With PBEsol on HSE06 geometries, we obtain for the complex formed by Fe at an interstitial site and H at an interstitial site in diamond cubic silicon (Fd3̄m) (charge +1, spin 1, about Cs symmetry, nucleus: Si with 4 Si at 2.35 to 2.38 Å and 1 Fe at 2.83 Å, 2.83 Å from the atom with the most spin, mean of 2 alike) an integrated spin magnetization in the atom's Voronoi volume of 0.006 electrons.